Computed values

Compound  Space group  System  Method  Remark  Result
CaNiIn2  Cmcm  (001) surface, 3.8 Å film  DFT-r2SCAN  -  average nearest-neighbor distance ⟨d_NN⟩ 2.675 Å; film thickness t from the outermost nuclear positions 2.873 Å; minimum nearest-neighbour distance 2.639 Å
MgNiIn(010) slab  Pnma, No. 62  thickness t = 8.6 Å  DFT-r2SCAN  -  average nearest-neighbor distance ⟨d_NN⟩ 2.555 Å; film thickness t from the outermost nuclear positions 6.693 Å; minimum nearest-neighbour distance 2.513 Å
MnCo2Ga3  P4/mmm  (110) surface, 7.8 Å film  DFT-PBEsol  -  average nearest-neighbor distance ⟨d_NN⟩ 2.440 Å; film thickness t from the outermost nuclear positions 6.339 Å; minimum nearest-neighbour distance 2.383 Å
Au3In3Sn2(110) slab  Pmm2, No. 25  thickness t = 9.5 Å  DFT-PBEsol  -  average nearest-neighbor distance ⟨d_NN⟩ 2.939 Å; film thickness t from the outermost nuclear positions 7.823 Å; minimum nearest-neighbour distance 2.769 Å
CdCo2F6(10-10) slab  P-31m, No. 162  thickness t = 13.4 Å  DFT-HSE06  -  average nearest-neighbor distance ⟨d_NN⟩ 2.018 Å; film thickness t from the outermost nuclear positions 12.51 Å; minimum nearest-neighbour distance 1.895 Å
Sr3Al2SnGe(100) slab  Imm2, No. 44  thickness t = 6.5 Å  DFT-r2SCAN  -  average nearest-neighbor distance ⟨d_NN⟩ 2.872 Å; film thickness t from the outermost nuclear positions 4.799 Å; minimum nearest-neighbour distance 2.434 Å
Mg7Sn(100) slab  I4/mmm, No. 139  thickness t = 8.9 Å  DFT-r2SCAN  -  average nearest-neighbor distance ⟨d_NN⟩ 3.090 Å; film thickness t from the outermost nuclear positions 6.958 Å; minimum nearest-neighbour distance 3.017 Å
Zr2ZnIn  -  slab cut parallel to the (100) plane, ~11 Å thick ({110} of the parent tetragonal lattice), outermost In replaced by Cd  DFT-PBEsol  -  average nearest-neighbor distance ⟨d_NN⟩ 2.952 Å; thickness d from the bottommost to the topmost atom 8.748 Å; separation between a replacement atom and the closest atom in the rest of the thin film 3.026 Å
Hf2ZrTiSe8  C2/m  sheet, 1 layer  HSE06+D3  -  average nearest-neighbor distance ⟨d_NN⟩ 2.610 Å; thickness d from the bottommost to the topmost atom 3.158 Å; a 7.413 Å; cell parameter along the b axis 12.84 Å
HfSn2S6  C2/m, No. 12  nanosheet, 1 ML  r2SCAN+D3(BJ)  -  average nearest-neighbor distance ⟨d_NN⟩ 2.553 Å; thickness d from the bottommost to the topmost atom 2.930 Å; a 3.643 Å; cell parameter along the b axis 19.04 Å
CaRhSn2  -  (001) film, about 15 Å thick, with Pb for the outermost Sn  DFT-PBEsol  -  average nearest-neighbor distance ⟨d_NN⟩ 2.765 Å; thickness d from the bottommost to the topmost atom 14.29 Å; separation between a replacement atom and the closest atom in the rest of the thin film 2.727 Å
CsAcSSe(11-20) slab  R3m, No. 160  thickness t = 6.7 Å  DFT-HSE06  -  average nearest-neighbor distance ⟨d_NN⟩ 3.033 Å; film thickness t from the outermost nuclear positions 5.137 Å; minimum nearest-neighbour distance 2.799 Å
ZrCo2P2  I4/mmm  (100) surface, 5.5 Å film  DFT-PBEsol  -  average nearest-neighbor distance ⟨d_NN⟩ 2.248 Å; film thickness t from the outermost nuclear positions 4.068 Å; minimum nearest-neighbour distance 2.115 Å
Pt4B  R-3m  (0001) surface, 5.3 Å film  DFT-r2SCAN  -  average nearest-neighbor distance ⟨d_NN⟩ 2.293 Å; film thickness t from the outermost nuclear positions 2.958 Å; minimum nearest-neighbour distance 2.181 Å
IrCoAl2  P4/mmm  (110) surface, 4.1 Å film  DFT-r2SCAN  -  average nearest-neighbor distance ⟨d_NN⟩ 2.471 Å; film thickness t from the outermost nuclear positions 2.373 Å; minimum nearest-neighbour distance 2.444 Å
Ni3InAl2(110) slab  P4/mmm, No. 123  thickness t = 4.1 Å  DFT-r2SCAN  -  average nearest-neighbor distance ⟨d_NN⟩ 2.455 Å; film thickness t from the outermost nuclear positions 2.440 Å; minimum nearest-neighbour distance 2.387 Å
Y3NiZn2Al3(10-10) slab  P-62m, No. 189  thickness t = 12.0 Å  DFT-r2SCAN  -  average nearest-neighbor distance ⟨d_NN⟩ 2.683 Å; film thickness t from the outermost nuclear positions 10.68 Å; minimum nearest-neighbour distance 2.593 Å
Cu3SbTe4(010) slab  Pmn2_1, No. 31  thickness t = 14.6 Å  DFT-r2SCAN  -  average nearest-neighbor distance ⟨d_NN⟩ 2.573 Å; film thickness t from the outermost nuclear positions 12.74 Å; minimum nearest-neighbour distance 2.468 Å
Ta2WMo2(010) slab  Fmm2, No. 42  thickness t = 6.8 Å  DFT-r2SCAN  -  average nearest-neighbor distance ⟨d_NN⟩ 2.725 Å; film thickness t from the outermost nuclear positions 4.681 Å; minimum nearest-neighbour distance 2.691 Å
AgZnPO4(100) slab  I-4, No. 82  thickness t = 5.1 Å  DFT-HSE06  -  average nearest-neighbor distance ⟨d_NN⟩ 1.676 Å; film thickness t from the outermost nuclear positions 4.766 Å; minimum nearest-neighbour distance 1.500 Å
Zr2Zn3(001) slab  Cmcm, No. 63  thickness t = 6.3 Å  DFT-r2SCAN  -  average nearest-neighbor distance ⟨d_NN⟩ 2.649 Å; film thickness t from the outermost nuclear positions 4.413 Å; minimum nearest-neighbour distance 2.485 Å
Ag7In3(110) slab  C2/m, No. 12  thickness t = 8.1 Å  DFT-r2SCAN  -  average nearest-neighbor distance ⟨d_NN⟩ 2.843 Å; film thickness t from the outermost nuclear positions 6.920 Å; minimum nearest-neighbour distance 2.824 Å
LaIrAl  P-62m  (10-10) surface, 12.2 Å film  DFT-r2SCAN  -  average nearest-neighbor distance ⟨d_NN⟩ 2.726 Å; film thickness t from the outermost nuclear positions 11.22 Å; minimum nearest-neighbour distance 2.546 Å
orthorhombic BaVS3(110) slab  -  thickness t = 5.7 Å  DFT-PBEsol  -  average nearest-neighbor distance ⟨d_NN⟩ 2.422 Å; film thickness t from the outermost nuclear positions 3.716 Å; minimum nearest-neighbour distance 2.213 Å
TiMnFeCo(110) slab  F-43m, No. 216  thickness t = 6.1 Å  DFT-r2SCAN  doubtful  average nearest-neighbor distance ⟨d_NN⟩ 2.478 Å; film thickness t from the outermost nuclear positions 4.365 Å; minimum nearest-neighbour distance 2.440 Å
IrB  -  slab cut parallel to the (100) plane, ~8 Å thick, outermost Ir replaced by Rh  DFT-PBEsol  -  average nearest-neighbor distance ⟨d_NN⟩ 2.007 Å; thickness d from the bottommost to the topmost atom 7.050 Å; separation between a replacement atom and the closest atom in the rest of the thin film 2.041 Å
CsClF(110) slab  I4/mmm, No. 139  thickness t = 6.0 Å  DFT-HSE06  -  average nearest-neighbor distance ⟨d_NN⟩ 2.470 Å; film thickness t from the outermost nuclear positions 3.071 Å; minimum nearest-neighbour distance 2.051 Å
TiMoN(110) slab  I4_1md, No. 109  thickness t = 4.4 Å  DFT-r2SCAN  -  average nearest-neighbor distance ⟨d_NN⟩ 1.960 Å; film thickness t from the outermost nuclear positions 2.972 Å; minimum nearest-neighbour distance 1.879 Å
MnCoPtAl(110) slab  F-43m, No. 216  thickness t = 4.2 Å  DFT-r2SCAN  -  average nearest-neighbor distance ⟨d_NN⟩ 2.538 Å; film thickness t from the outermost nuclear positions 2.474 Å; minimum nearest-neighbour distance 2.519 Å
Fe2Pd3Ni(100) slab  C2/m, No. 12  thickness t = 15.8 Å  DFT-PBEsol  -  average nearest-neighbor distance ⟨d_NN⟩ 2.548 Å; film thickness t from the outermost nuclear positions 14.38 Å; minimum nearest-neighbour distance 2.459 Å
VCu2(101) slab  I4/mmm, No. 139  thickness t = 9.8 Å  DFT-r2SCAN  -  average nearest-neighbor distance ⟨d_NN⟩ 2.449 Å; film thickness t from the outermost nuclear positions 8.882 Å; minimum nearest-neighbour distance 2.375 Å
WSb2S(010) slab  C2/m, No. 12  thickness t = 6.4 Å  DFT-r2SCAN  -  average nearest-neighbor distance ⟨d_NN⟩ 2.541 Å; film thickness t from the outermost nuclear positions 5.220 Å; minimum nearest-neighbour distance 2.247 Å